Simulation summary

zinc-blende GaAs [F-43m], Be on Ga's site next to O on As's site, charge 0, C3v symmetry, local vibrational mode: the 2nd highest of 3, 2-fold degenerate by r2SCAN -> harmonic ¹⁶O → ¹⁸O isotope shift for the defect O atom -21.2 1/cm
zircon-type HfO4Si, B-La pair (B_Si–La_Hf), charge -1, Cs symmetry, local vibrational mode: the 2nd highest of 2, mostly of atoms other than the defect's B, in a phonon gap by r2SCAN (remark: its lab check passed, but had no case like this; may lie within the host's longitudinal optical band) -> ¹¹B→¹⁰B isotope shift of the harmonic frequency for the defect's B atom 2.7 1/cm
wurtzite ZnO [P63mc], N on O's site next to Si on Zn's site, charge +1, Cs symmetry, local vibrational mode: the 10th highest of 10, in a phonon gap by r2SCAN (remark: its lab check passed, but had no case like this) -> isotopic shift Δν in the harmonic approximation (³⁰Si relative to ²⁸Si at the Si atom of the defect) -1.9 1/cm, Δω_harm (¹⁴N → ¹⁵N at the defect N) -0.7 1/cm
C [Fd-3m], interstitial C, charge +1, D2 but nearly D2d symmetry, local vibrational mode: the highest of 2, mainly a stretch of C-C by r2SCAN -> ¹²C→¹³C isotope shift of the harmonic frequency for the defect's C atom -36.4 1/cm, harmonic isotopic shift Δν relative to ¹²C on ¹³C labeling of a single site 1.28 Å from the C of the defect -36.1 1/cm